First-principles data

Formula & Case & Functional & Remark & Result \\
\hline
gas-phase reaction Cu(hfac)2(OMe2) → Cu(hfac)2 + Me2O & hfac: hexafluoroacetylacetonato & a collision-limit estimate on PBE0-D3(BJ) & not checked against measurements; at the collision or kT/h limit & upper-bound log10 k(p→∞) at 300 °C, with k in s⁻¹ 13.1 \\
the gas-phase reaction MnCp(C2Me2)(CO)2 → MnCp(CO)2 + butyne & C2Me2: 2-butyne, butyne: 2-butyne & a collision-limit estimate on ωB97M(2)//PBE0-D3(BJ) & not checked against measurements; far from the other functionals; a ground state's spin is unsure & upper-bound log10 k(p→∞) at 200 °C, with k in s⁻¹ -4.7; upper-bound log10 k(p→∞) at 300 °C, with k in s⁻¹ -0.4; upper-bound log10 k(p→∞) at 400 °C, with k in s⁻¹ 2.6 \\
gas-phase reaction HfCl3(OSiMe3) → HfCl3 + OSiMe3 & - & a collision-limit estimate on r2SCAN-D4//PBE0-D3(BJ) & not checked against measurements & upper-bound log10 k(p→∞) at 200 °C, with k in s⁻¹ -43.6; upper-bound log10 k(p→∞) at 300 °C, with k in s⁻¹ -32.6; upper-bound log10 k(p→∞) at 400 °C, with k in s⁻¹ -24.9 \\
gas-phase reaction Ga(mmp) → Ga + mmp & mmp: 1-methoxy-2-methyl-2-propoxo & a collision-limit estimate on ωB97M(2)//PBE0-D3(BJ) & not checked against measurements & upper-bound log10 k(p→∞) at 200 °C, with k in s⁻¹ -30.9; upper-bound log10 k(p→∞) at 300 °C, with k in s⁻¹ -22.5; upper-bound log10 k(p→∞) at 400 °C, with k in s⁻¹ -16.6 \\
gas-phase reaction YCp2I → YCp2 + I & - & a collision-limit estimate on r2SCAN-D4//PBE0-D3(BJ) & not checked against measurements & upper-bound log10 k(p→∞) at 200 °C, with k in s⁻¹ -27.0; upper-bound log10 k(p→∞) at 300 °C, with k in s⁻¹ -19.3; upper-bound log10 k(p→∞) at 400 °C, with k in s⁻¹ -14.0 \\
gas-phase reaction [Y(OMe)3]2 → 2 Y(OMe)3 & - & a collision-limit estimate on CCSD(T)//PBE0-D3(BJ) & not checked against measurements & upper-bound log10 k(p→∞) at 200 °C, with k in s⁻¹ -7.9; upper-bound log10 k(p→∞) at 300 °C, with k in s⁻¹ -2.8; upper-bound log10 k(p→∞) at 400 °C, with k in s⁻¹ 0.8 \\
gas-phase reaction Rh(allyl)(CO)2 → Rh(CO)2 + allyl & - & a collision-limit estimate on ωB97M(2)//PBE0-D3(BJ) & not checked against measurements & upper-bound log10 k(p→∞) at 200 °C, with k in s⁻¹ -18.9; upper-bound log10 k(p→∞) at 300 °C, with k in s⁻¹ -12.1; upper-bound log10 k(p→∞) at 400 °C, with k in s⁻¹ -7.3 \\
gas-phase reaction BBr3(NCMe) → BBr3 + MeCN & NCMe: acetonitrile & a collision-limit estimate on ωB97M(2)//PBE0-D3(BJ) & not checked against measurements; at the collision or kT/h limit & upper-bound log10 k(p→∞) at 200 °C, with k in s⁻¹ 13.0; upper-bound log10 k(p→∞) at 300 °C, with k in s⁻¹ 13.1 \\
gas-phase reaction Ru(CO)4(NCMe) → Ru(CO)3(NCMe) + CO & NCMe: acetonitrile & a collision-limit estimate on ωB97M-V//PBE0-D3(BJ) & not checked against measurements & upper-bound log10 k(p→∞) at 200 °C, with k in s⁻¹ 6.8; upper-bound log10 k(p→∞) at 300 °C, with k in s⁻¹ 8.8; upper-bound log10 k(p→∞) at 400 °C, with k in s⁻¹ 10.3 \\
gas-phase reaction [InH3]2 → 2 InH3 & - & a collision-limit estimate on ωB97M-V//PBE0-D3(BJ) & not checked against measurements & upper-bound log10 k(p→∞) at 200 °C, with k in s⁻¹ 6.4; upper-bound log10 k(p→∞) at 300 °C, with k in s⁻¹ 8.1; upper-bound log10 k(p→∞) at 400 °C, with k in s⁻¹ 9.3 \\
gas-phase reaction CH2Cl2 → CH2Cl + Cl & - & a collision-limit estimate on r2SCAN-D4//PBE0-D3(BJ) & not checked against measurements & upper-bound log10 k(p→∞) at 200 °C, with k in s⁻¹ -17.3; upper-bound log10 k(p→∞) at 300 °C, with k in s⁻¹ -11.2; upper-bound log10 k(p→∞) at 400 °C, with k in s⁻¹ -7.0 \\
the gas-phase reaction Mg(dmamp)2 → Mg(dmamp) + dmamp & dmamp: 1-dimethylamino-2-methyl-2-propoxo & a collision-limit estimate on CCSD(T)//PBE0-D3(BJ) & not checked against measurements; the program warned about an electronic state & upper-bound log10 k(p→∞) at 200 °C, with k in s⁻¹ -34.4; upper-bound log10 k(p→∞) at 300 °C, with k in s⁻¹ -24.5; upper-bound log10 k(p→∞) at 400 °C, with k in s⁻¹ -17.6 \\
gas-phase reaction NbPhCl4 → NbCl4 + Ph & - & a collision-limit estimate on ωB97M(2)//PBE0-D3(BJ) & not checked against measurements & upper-bound log10 k(p→∞) at 200 °C, with k in s⁻¹ -4.2; upper-bound log10 k(p→∞) at 300 °C, with k in s⁻¹ -0.1; upper-bound log10 k(p→∞) at 400 °C, with k in s⁻¹ 2.7 \\
gas-phase reaction Fe(Me-amd)2 → Fe(Me-amd) + Me-amd & Me-amd: N,N'-dimethylacetamidinato & a collision-limit estimate on ωB97M(2)//PBE0-D3(BJ) & not checked against measurements; a ground state's spin is unsure & upper-bound log10 k(p→∞) at 200 °C, with k in s⁻¹ -25.4; upper-bound log10 k(p→∞) at 300 °C, with k in s⁻¹ -17.5; upper-bound log10 k(p→∞) at 400 °C, with k in s⁻¹ -12.0 \\
the gas-phase reaction SnH3(vinyl) → SnH3 + vinyl & - & a collision-limit estimate on ωB97M-V//PBE0-D3(BJ) & not checked against measurements & upper-bound log10 k(p→∞) at 200 °C, with k in s⁻¹ -16.4; upper-bound log10 k(p→∞) at 300 °C, with k in s⁻¹ -10.4; upper-bound log10 k(p→∞) at 400 °C, with k in s⁻¹ -6.2 \\
the gas-phase reaction MoCl3 → MoCl2 + Cl & - & a collision-limit estimate on PBE0-D3(BJ) & not checked against measurements & upper-bound log10 k(p→∞) at 200 °C, with k in s⁻¹ -25.5; upper-bound log10 k(p→∞) at 300 °C, with k in s⁻¹ -18.1; upper-bound log10 k(p→∞) at 400 °C, with k in s⁻¹ -12.9 \\
the gas-phase reaction ZrCl2(NMe2)2 → ZrCl2(NMe2) + NMe2 & - & a collision-limit estimate on PBE0-D3(BJ) & not checked against measurements & upper-bound log10 k(p→∞) at 200 °C, with k in s⁻¹ -20.3; upper-bound log10 k(p→∞) at 300 °C, with k in s⁻¹ -13.4; upper-bound log10 k(p→∞) at 400 °C, with k in s⁻¹ -8.6 \\
gas-phase reaction GeCl3(NEtMe) → GeCl3 + NEtMe & - & a collision-limit estimate on r2SCAN-D4//PBE0-D3(BJ) & not checked against measurements & upper-bound log10 k(p→∞) at 200 °C, with k in s⁻¹ -9.5; upper-bound log10 k(p→∞) at 300 °C, with k in s⁻¹ -4.4; upper-bound log10 k(p→∞) at 400 °C, with k in s⁻¹ -0.8 \\
gas-phase reaction AlMe2Cl(NHMe2) → AlMe2Cl + HNMe2 & - & a collision-limit estimate on ωB97M(2)//PBE0-D3(BJ) & not checked against measurements & upper-bound log10 k(p→∞) at 200 °C, with k in s⁻¹ 4.0; upper-bound log10 k(p→∞) at 300 °C, with k in s⁻¹ 6.5; upper-bound log10 k(p→∞) at 400 °C, with k in s⁻¹ 8.3 \\
gas-phase reaction TeH(NMe2) → TeH + NMe2 & - & a collision-limit estimate on PBE0-D3(BJ) & not checked against measurements; spin-orbit coupling is treated only roughly & upper-bound log10 k(p→∞) at 200 °C, with k in s⁻¹ 0.6; upper-bound log10 k(p→∞) at 300 °C, with k in s⁻¹ 3.6; upper-bound log10 k(p→∞) at 400 °C, with k in s⁻¹ 5.7 \\
gas-phase reaction TiI → Ti + I & - & a collision-limit estimate on CCSD(T)//PBE0-D3(BJ) & not checked against measurements; a ground state's spin is unsure & upper-bound log10 k(p→∞) at 200 °C, with k in s⁻¹ -15.3; upper-bound log10 k(p→∞) at 300 °C, with k in s⁻¹ -10.1; upper-bound log10 k(p→∞) at 400 °C, with k in s⁻¹ -6.4 \\
the gas-phase reaction RhCp(C2Me2)(CO) → RhCp(C2Me2) + CO & C2Me2: 2-butyne & a collision-limit estimate on r2SCAN-D4//PBE0-D3(BJ) & not checked against measurements & upper-bound log10 k(p→∞) at 200 °C, with k in s⁻¹ 1.5; upper-bound log10 k(p→∞) at 300 °C, with k in s⁻¹ 4.3; upper-bound log10 k(p→∞) at 400 °C, with k in s⁻¹ 6.2 \\
gas-phase reaction Y(iPrCp)3 → Y(iPrCp)2 + iPrCp & - & a collision-limit estimate on r2SCAN-D4//PBE0-D3(BJ) & not checked against measurements & upper-bound log10 k(p→∞) at 200 °C, with k in s⁻¹ -20.2; upper-bound log10 k(p→∞) at 300 °C, with k in s⁻¹ -12.9; upper-bound log10 k(p→∞) at 400 °C, with k in s⁻¹ -7.8 \\
the gas-phase reaction CoCp(CO)(NCMe) → CoCp(NCMe) + CO & NCMe: acetonitrile & a collision-limit estimate on CCSD(T)//PBE0-D3(BJ) & not checked against measurements; a ground state's spin is unsure; a large T1 diagnostic & upper-bound log10 k(p→∞) at 200 °C, with k in s⁻¹ 1.6; upper-bound log10 k(p→∞) at 300 °C, with k in s⁻¹ 4.5; upper-bound log10 k(p→∞) at 400 °C, with k in s⁻¹ 6.6 \\
the gas-phase reaction HfCl3(NEt2) → HfCl3 + NEt2 & - & a collision-limit estimate on CCSD(T)//PBE0-D3(BJ) & not checked against measurements & upper-bound log10 k(p→∞) at 200 °C, with k in s⁻¹ -26.2; upper-bound log10 k(p→∞) at 300 °C, with k in s⁻¹ -18.2; upper-bound log10 k(p→∞) at 400 °C, with k in s⁻¹ -12.7 \\
gas-phase reaction TaMe5 → TaMe4 + Me & - & a collision-limit estimate on ωB97M(2)//PBE0-D3(BJ) & not checked against measurements & upper-bound log10 k(p→∞) at 200 °C, with k in s⁻¹ -7.2; upper-bound log10 k(p→∞) at 300 °C, with k in s⁻¹ -2.6; upper-bound log10 k(p→∞) at 400 °C, with k in s⁻¹ 0.6 \\
the gas-phase reaction CrO2(OH)2 → CrO2(OH) + OH & - & a collision-limit estimate on r2SCAN-D4//PBE0-D3(BJ) & not checked against measurements & upper-bound log10 k(p→∞) at 200 °C, with k in s⁻¹ -21.8; upper-bound log10 k(p→∞) at 300 °C, with k in s⁻¹ -14.8; upper-bound log10 k(p→∞) at 400 °C, with k in s⁻¹ -9.8 \\
gas-phase reaction [AlMe2Cl]2 → 2 AlMe2Cl & - & a collision-limit estimate on r2SCAN-D4//PBE0-D3(BJ) & not checked against measurements & upper-bound log10 k(p→∞) at 200 °C, with k in s⁻¹ 5.0; upper-bound log10 k(p→∞) at 300 °C, with k in s⁻¹ 7.4; upper-bound log10 k(p→∞) at 400 °C, with k in s⁻¹ 9.1 \\
gas-phase reaction RhCp(CO)(N2) → RhCp(N2) + CO & - & a collision-limit estimate on ωB97M(2)//PBE0-D3(BJ) & not checked against measurements & upper-bound log10 k(p→∞) at 200 °C, with k in s⁻¹ -6.8; upper-bound log10 k(p→∞) at 300 °C, with k in s⁻¹ -2.3; upper-bound log10 k(p→∞) at 400 °C, with k in s⁻¹ 0.8 \\
gas-phase reaction GeCl3(OMe) → GeCl3 + OMe & - & a collision-limit estimate on PBE0-D3(BJ) & not checked against measurements & upper-bound log10 k(p→∞) at 200 °C, with k in s⁻¹ -17.7; upper-bound log10 k(p→∞) at 300 °C, with k in s⁻¹ -11.3; upper-bound log10 k(p→∞) at 400 °C, with k in s⁻¹ -6.8 \\
the gas-phase reaction In(iBu)3 → In(iBu)2 + iBu & - & a collision-limit estimate on ωB97M(2)//PBE0-D3(BJ) & not checked against measurements & upper-bound log10 k(p→∞) at 200 °C, with k in s⁻¹ -7.7; upper-bound log10 k(p→∞) at 300 °C, with k in s⁻¹ -2.7; upper-bound log10 k(p→∞) at 400 °C, with k in s⁻¹ 0.9 \\
gas-phase reaction SrEt2 → SrEt + Et & - & a collision-limit estimate on CCSD(T)//PBE0-D3(BJ) & not checked against measurements & upper-bound log10 k(p→∞) at 200 °C, with k in s⁻¹ -0.8; upper-bound log10 k(p→∞) at 300 °C, with k in s⁻¹ 2.6; upper-bound log10 k(p→∞) at 400 °C, with k in s⁻¹ 5.0 \\